Simulation summary

Calculations on a (11-20)-oriented PbMgSSe surface [P-6m2] (5.9 Å thick layer) with DFT (PBEsol) yield a calculated band gap of 0.48 eV. Calculations on Th4PNAs2O2 [Pm] with HSE06 hybrid DFT yield a calculated band gap of 1.25 eV. With HISS, we obtain for the (100) surface of Y5SnSe4 [I4/m] (18.3 Å film) a calculated band gap of 0.00 eV. Calculations on Zn2CaCs2Se4 [C2/m] with HSE06 hybrid DFT yield a calculated band gap of 2.92 eV.